Calculated properties

At the PBEsol on r2SCAN geometries level, Mg_i in amorphous Ta75Si25 (seeded in the largest open-volume sites and relaxed, site-averaged) (remark: the same calculation in r2SCAN missed its lab check; a learned potential made the glass; other atoms move most in some hops; single hops understate the barrier to diffusion) shows a lowest barrier for a single hop of 0.95 eV and a solution energy at the easiest hop's saddle against bulk Mg of 3.40 eV.